Q: What does DFT (r2SCAN) give for ordered Hg0.75Zn0.25S in P-43m?
A: The calculated density is 6.81 g cm⁻³, the formation energy ΔE_cp relative to the most competing phases is 34 meV/atom and the energy of cohesion is 2.23 eV/atom.

Q: What does r2SCAN+rVV10 give for La4N2Cl in R-3m?
A: The calculated density is 6.21 g cm⁻³, the formation energy ΔE_cp relative to the most competing phases is 24 meV/atom, the energy of cohesion is 5.50 eV/atom and the N(E_F) is 0.46 per eV per atom.

Task: estimate the DFT (r2SCAN) result for Ni7Fe5 in P4/mmm.
Answer: calculated density 8.64 g cm⁻³, formation energy ΔE_cp relative to the most competing phases 2 meV/atom, energy of cohesion 4.77 eV/atom and N(E_F) 0.53 per eV per atom

Q: What does DFT (r2SCAN) give for Fe4DySi2 in Pnnm (non-spin-polarized)?
A: The calculated density is 8.12 g cm⁻³ and the N(E_F) is 1.435 per eV per atom.

Task: estimate the SCAN result for CaSiTeO6 in P312.
Answer: calculated density 4.58 g cm⁻³

Task: estimate the DFT (r2SCAN) result for layered perovskite Sr2MoO4 in I4/mmm.
Answer: calculated density 5.61 g cm⁻³, formation energy ΔE_cp relative to the most competing phases -7 meV/atom, energy of cohesion 5.69 eV/atom and N(E_F) 0.14 per eV per atom

Task: estimate the DFT (r2SCAN) result for AlNiHf in P-62m.
Answer: calculated density 9.51 g cm⁻³, formation energy ΔE_cp relative to the most competing phases -65 meV/atom, energy of cohesion 5.57 eV/atom and N(E_F) 0.33 per eV per atom

Task: estimate the DFT (r2SCAN) result for Ga6Fe6Sc in Immm.
Answer: calculated density 7.37 g cm⁻³, formation energy ΔE_cp relative to the most competing phases -24 meV/atom, energy of cohesion 4.05 eV/atom and N(E_F) 0.40 per eV per atom